Calculated properties

r2SCAN+rVV10 predicts that NbP2Se7 (space group Pbam) has a formation energy of -0.36 eV/atom.
r2SCAN meta-GGA predicts that Ga2V4S7 (space group C2/m, #12) has a density of 3.93 g/cm³, an energy above competing phases of 30 meV/atom and a cohesive energy of 4.58 eV/atom.
r2SCAN meta-GGA predicts that the Li2La2Ge3(011) surface (space group Cmcm, #63) has a surface energy of 0.97 J/m2.
r2SCAN meta-GGA gives SiO2 (space group I4/m) a net magnetic moment of 0.00 μB/atom.
r2SCAN+U predicts that Mg2MnVO4 (space group P2/m, #10) has a formation energy of -2.54 eV/atom.
DFT (PBEsol) predicts that TiNbAsSe (space group Pmc2_1, #26) has a density of 7.11 g/cm³, an energy above competing phases of 95 meV/atom and a states at Fermi level of 0.50 per eV per atom.
r2SCAN meta-GGA predicts that RhPdZn2 (space group P4/mmm, #123) has a bulk modulus of 180 GPa.
r2SCAN+U predicts that MgCo2MnO4 (space group Pm) has a largest atomic moment of 3.99 μB, a magnetisation of 0.12 T and a lead of parallel spins over the best other order of -83 meV per magnetic atom.
r2SCAN meta-GGA predicts that Co2SnGe (space group P2_1/c, #14) has a density of 8.81 g/cm³, an energy above competing phases of 98 meV/atom, a cohesive energy of 4.10 eV/atom and a states at Fermi level of 0.63 per eV per atom.
r2SCAN meta-GGA gives Sr2Mg3S5 (space group Cmc21) a density of 2.78 g/cm³, an energy above competing phases of 36 meV/atom and a cohesive energy of 4.31 eV/atom.
r2SCAN meta-GGA predicts that La2Fe3Sn5 (space group P-1, #2) has a volume of 23.7 Å³/atom.
AFQMC on the volume (against r2SCAN) predicts that MgZn2GaN3 (space group R3m) has a correction by AFQMC to the volume of 1.0 %.
DFT (PBEsol) predicts that Co3Cu5 (space group R-3m) has a bulk modulus of 192 GPa.
r2SCAN meta-GGA gives the Mg3Co2Ru(02-21) surface (space group P-3m1, #164) a surface energy of 1.17 J/m2.
r2SCAN+rVV10 gives MnSnS2 (space group P-3m1, #164) a volume of 20.7 Å³/atom.
r2SCAN+U predicts that FeF3 (space group Pnma, #62) has a net magnetic moment of 0.00 μB/atom.